DFT results

Q: What does r²SCAN+rVV10 give for magnesium scandium sulfide thiospinel?
A: The shear modulus is 29 GPa and the Young's modulus is 76 GPa.

Task: estimate the r²SCAN+rVV10 result for Mg3Te2Se in Cc, monoclinic.
Answer: shear modulus 14 GPa and Young's modulus 39 GPa